DFT results

GFN1-xTB (tight binding) run on Ti (titanium) (space group Im3̄m, cubic) (remark: doubtful: the cell is unstable against strain in DFT) finished: second-order elastic constant C11 = 107.8 GPa, second-order elastic constant C12 = 151.3 GPa, second-order elastic constant C44 = 93.49 GPa
MACE-MPA-0 (machine-learned potential) run on Fe₄CoPt₂Ni (space group R3m, rhombohedral) finished: second-order elastic constant C11 = 289.3 GPa, second-order elastic constant C12 = 182.5 GPa, second-order elastic constant C13 = 127.3 GPa, second-order elastic constant C33 = 347.4 GPa, second-order elastic constant C44 = -3.74 GPa
MACE-MPA-0 (machine-learned potential) run on LiCo6Bi4 (space group P-6m2) finished: second-order elastic constant C11 = 113.7 GPa, second-order elastic constant C12 = 118.6 GPa, second-order elastic constant C13 = 65.64 GPa, second-order elastic constant C33 = 96.96 GPa, second-order elastic constant C44 = 20.94 GPa
SevenNet-l3i5 (machine-learned potential) run on Ce₂ScLuO₆ (space group P3m1, trigonal) finished: second-order elastic constant C11 = 172.6 GPa, second-order elastic constant C12 = 121.2 GPa, second-order elastic constant C13 = 59.99 GPa, second-order elastic constant C33 = 93.29 GPa, second-order elastic constant C44 = 52.14 GPa
PET-OMat-S (machine-learned potential) run on AlCoTeSe (space group P3m1, trigonal) finished: second-order elastic constant C11 = 66.32 GPa, second-order elastic constant C12 = 59.60 GPa, second-order elastic constant C13 = 46.19 GPa, second-order elastic constant C33 = 80.61 GPa, second-order elastic constant C44 = -7.28 GPa
PBE run on NbGa2 (space group P6222) (remark: doubtful: the cell is unstable against strain in DFT) finished: second-order elastic constant C11 = 162.8 GPa, second-order elastic constant C12 = 77.16 GPa, second-order elastic constant C13 = 76.51 GPa, second-order elastic constant C33 = 278.9 GPa, second-order elastic constant C44 = -35.29 GPa
r²SCAN run on SnO2 (space group P3221) finished: second-order elastic constant C11 = 16.58 GPa, second-order elastic constant C12 = 13.38 GPa, second-order elastic constant C13 = 8.02 GPa, second-order elastic constant C33 = 45.98 GPa, second-order elastic constant C44 = 2.00 GPa
PBEsol run on TiO2 (space group P42/nmc) (remark: doubtful: the cell is unstable against strain in DFT) finished: second-order elastic constant C11 = 299.2 GPa, second-order elastic constant C12 = 330.9 GPa, second-order elastic constant C13 = 67.42 GPa, second-order elastic constant C33 = 193.7 GPa, second-order elastic constant C44 = -152.0 GPa
PBE+D3(BJ) run on LiAgO (space group F-43m) (remark: doubtful) finished: second-order elastic constant C11 = 126.9 GPa, second-order elastic constant C12 = 61.36 GPa, second-order elastic constant C44 = -295.9 GPa
CHGNet 0.3.0 (machine-learned potential) run on NaCl-type tin monosulfide, on the lattice of PbS finished: second-order elastic constant C11 = 42.92 GPa, second-order elastic constant C12 = 54.73 GPa, second-order elastic constant C44 = 7.16 GPa
SevenNet-0+D3(BJ) (machine-learned potential) run on Cu₂Se (copper(I) selenide) (space group Pn3̄m, cubic) finished: second-order elastic constant C11 = 50.70 GPa, second-order elastic constant C12 = 53.79 GPa, second-order elastic constant C44 = -7.91 GPa
PET-OMat-S (machine-learned potential) run on B2 TiPt finished: second-order elastic constant C11 = 158.8 GPa, second-order elastic constant C12 = 188.4 GPa, second-order elastic constant C44 = 43.91 GPa
MACE-MPA-0 (machine-learned potential) run on PbHgS₂ (space group R3̄m, rhombohedral) finished: second-order elastic constant C11 = 59.54 GPa, second-order elastic constant C12 = 74.70 GPa, second-order elastic constant C13 = 48.78 GPa, second-order elastic constant C33 = 82.94 GPa, second-order elastic constant C44 = -13.40 GPa
PET-OMat-S (machine-learned potential) run on CdPbSeTe (space group P3m1, trigonal) (remark: doubtful: the cell is unstable against strain in DFT) finished: second-order elastic constant C11 = 39.70 GPa, second-order elastic constant C12 = 19.84 GPa, second-order elastic constant C13 = 19.16 GPa, second-order elastic constant C33 = 37.50 GPa, second-order elastic constant C44 = -7.36 GPa
r²SCAN run on PtNiSi (space group F4̄3m, cubic) (remark: doubtful: the cell is unstable against strain in DFT) finished: second-order elastic constant C11 = 197.9 GPa, second-order elastic constant C12 = 187.9 GPa, second-order elastic constant C44 = -28.32 GPa
SevenNet-0 (machine-learned potential) run on Sr₂HfFeO₆ (space group Fm3̄m, cubic) finished: second-order elastic constant C11 = 63.30 GPa, second-order elastic constant C12 = 116.2 GPa, second-order elastic constant C44 = 58.99 GPa
PBEsol run on Ba2BiTaO6 (space group R-3) (remark: doubtful: the cell is unstable against strain in DFT) finished: second-order elastic constant C11 = 68.81 GPa, second-order elastic constant C12 = 259.9 GPa, second-order elastic constant C13 = 94.09 GPa, second-order elastic constant C33 = 185.1 GPa, second-order elastic constant C44 = -130.6 GPa
SevenNet-0 (machine-learned potential) run on VFe₂Hf (space group Fm3̄m, cubic) finished: second-order elastic constant C11 = 222.6 GPa, second-order elastic constant C12 = 134.2 GPa, second-order elastic constant C44 = -17.38 GPa
PET-OMAD-S (machine-learned potential) run on CuAl2CGe (space group P3m1) finished: second-order elastic constant C11 = 116.6 GPa, second-order elastic constant C12 = 134.2 GPa, second-order elastic constant C13 = 73.52 GPa, second-order elastic constant C33 = 129.4 GPa, second-order elastic constant C44 = 26.09 GPa
PBEsol run on NbMo₃ (space group Pm3̄m, cubic) (remark: doubtful: the cell is unstable against strain in DFT) finished: second-order elastic constant C11 = -25.40 GPa, second-order elastic constant C12 = 360.3 GPa, second-order elastic constant C44 = -145.7 GPa
PBEsol run on Nb (niobium) (space group Fm3̄m, cubic) (remark: doubtful: the cell is unstable against strain in DFT) finished: second-order elastic constant C11 = -26.76 GPa, second-order elastic constant C12 = 277.4 GPa, second-order elastic constant C44 = -62.50 GPa
PBE run on PdPtS₂ (space group P3̄m1, trigonal) (remark: doubtful: the cell is unstable against strain in DFT) finished: second-order elastic constant C11 = 140.2 GPa, second-order elastic constant C12 = 121.6 GPa, second-order elastic constant C13 = 96.56 GPa, second-order elastic constant C33 = 168.3 GPa, second-order elastic constant C44 = -16.83 GPa
BLYP run on bcc cobalt (remark: doubtful: the cell is unstable against strain in DFT) finished: second-order elastic constant C11 = 153.6 GPa, second-order elastic constant C12 = 191.8 GPa, second-order elastic constant C44 = 103.9 GPa
PBEsol run on cubic perovskite barium zirconate, at 4 GPa (remark: doubtful) finished: second-order elastic constant C11 = 358.1 GPa